Simulation summary

MgCuS2(10-14) slab (space group R3m, rhombohedral) by DFT (r2SCAN) → surface energy 0.44 J/m²
Pd5GeSb (space group P4/mmm), (102) surface by r2SCAN+rVV10 → surface energy 1.59 J/m²
ZnBi2 (space group P41212), (103) surface by DFT (r2SCAN) → surface energy 0.32 J/m²
CS2 (carbon disulfide) (space group Cmce, orthorhombic), (101) facet by r2SCAN+rVV10 → surface energy 0.11 J/m²
Re6Ba4O19(321) slab (space group I23, cubic) by DFT (r2SCAN) → surface energy 1.06 J/m²
Zn2Ta(311) slab (space group Fd-3m, cubic) by r2SCAN+rVV10 → surface energy 2.48 J/m²
ZnGe4Te5 (space group P3m1), (01-13) surface by DFT (r2SCAN) → surface energy 0.30 J/m²
CaLiO(201) slab (space group P4_2/mmc, tetragonal) by DFT (r2SCAN) (remark: perhaps lowered by a distortion) → surface energy 0.34 J/m²
TeO2 (space group Pbca), (001) surface by r2SCAN+rVV10 → surface energy 0.26 J/m²
BeOsGe(11-21) slab (space group P3_112, trigonal) by DFT (r2SCAN) → surface energy 1.97 J/m²
RhNbGe(20-21) slab (space group P-62m, hexagonal) by r2SCAN+rVV10 → surface energy 2.22 J/m²
Nb2Ti(211) slab (space group P2_1/m, monoclinic) by r2SCAN+rVV10 → surface energy 2.43 J/m²
Al12Zn2CdNi3(116) slab (space group I4_1/amd, tetragonal), nonmagnetic calculation by DFT (r2SCAN) → surface energy 1.22 J/m²
Ca4GeN4 (space group I-4), (110) surface by DFT (r2SCAN) → surface energy 0.28 J/m²
TiBi8F6(001) slab (space group P2_1/m, monoclinic) by DFT (r2SCAN) (remark: perhaps lowered by a distortion) → surface energy 0.13 J/m²
Sc2OS(20-21) slab (space group P6_3/mmc, hexagonal) by r2SCAN+rVV10 → surface energy 1.38 J/m²